formula & space group & case & functional & result \\
\hline
Ga2PAs & Pmc21 & - & r2SCAN meta-GGA & static dielectric constant 11.9 \\
InGa$_3$P$_2$Sb$_2$ & R3m, #160 & +3% shear strain between [11-20] and [1-100] & r2SCAN meta-GGA & lowest optical phonon at the zone centre (negative if imaginary) 31.64 cm⁻¹ \\